Compound  Space group  Theory  Remark  E_f [eV per atom]
orthorhombic InAgO  Cmme  PBE+D3  -  -0.3
tetragonal LiSc  P4mm  PBEsol  -  0.1
MnCoB2  Pmn21  PET-OMat-S (machine-learned potential)  -  -0.4
rhombohedral Li2TaNbO6  R3  PBEsol  -  -2.7
trigonal MgPb5Se3Te3  P3m1  r²SCAN+SOC  -  -0.5
cubic Gd3Ir4As4  I-43m  PBE+U  -  -0.6
cubic Ca3Mn4Si4  I-43m  PBE  -  -0.3
monoclinic Ta2Nb4C3  Cm  r2SCAN  -  -0.7
TiSSe  P-3m1  MACE-MPA-0 (machine-learned potential)  doubtful: it includes the strain energy of another functional's geometry  -1.1
tetragonal MoCo4Ni3  P-4m2  PBE  -  0.0
PtPdNi2Ge4  Pm  PET-OMat-S (machine-learned potential)  -  -0.3
hexagonal TaSiC2  P63mc  AM05  -  0.1
monoclinic Sb4SeS  Pc  MACE-MPA-0 (machine-learned potential)  -  0.0
cubic La4SbBi3  Pm-3m  PET-MAD-S 1.6 (machine-learned potential)  -  -1.3
monoclinic HfW2VSi4  Pm  PET-OMat-S (machine-learned potential)  -  -0.3
cubic Nb4Co7Ge6  Im-3m  PBEsol  -  -0.4